Calculated properties

Compound  Symmetry  System  Method  Remark  Result
Ca2Ge3O8  C2/m  Al on Ge's site, site 4h at 0 0.26 0.5  r2SCAN with HSE06 band edges  further charges may be stable  number of unpaired electrons in the 0 charge state 1; number of unpaired electrons in the -1 charge state 0.00
M'-LuTaO4  -  F replacing O (FO), Wyckoff site 4g, x = 0.25, y = 0.08, z = 0.59, growth conditions minimizing the defect's E_form  r2SCAN with HSE06 band edges  -  ΔE_f(q = +1) with the Fermi energy at the VBM -3.56 eV; ΔE_f(q = 0) with the Fermi energy at the VBM 0.93 eV; ΔE_f(q = -1) with the Fermi energy at the VBM 6.58 eV